With HSE06 hybrid DFT, we obtain for Sc4Ni3Sn intermetallic (C2/m) a density of states within about 0.4 eV of the Fermi energy of 0.503 states/eV per atom.
With HSE06 hybrid DFT, we obtain for perovskite-type CeRh3B (remark: doubtful: the average over energy may be far from the value at the Fermi level itself, and can even change the other way) a density of states within about 0.4 eV of the Fermi energy of 1.301 states/eV per atom.